When Hf₂GeSiO₈ (I4̄m2, no. 119) (on the lattice of Hf2SnSiO8) is calculated with GGA-PBEsol, the calculated E_g is 4.07 eV. When a two-dimensional crystal of CdSeMoO₆ (+1% biaxial strain in its plane) is calculated with r²SCAN, the strain energy is 0.863 meV/atom and the avg. in-plane σ_2D (tension > 0) is 1.323 N/m. We ran PET-OMAD-S (machine-learned potential) on w-BN (P63mc) (+1% uniaxial strain along [1-100]) and found that its strain energy is 1.513 meV/atom and its σ (uniaxial, tension positive) is 8.284 GPa. When ilmenite-type ZnSnO3 (R-3) is calculated with GGA-PBE, the formation energy is -1.51 eV atom⁻¹.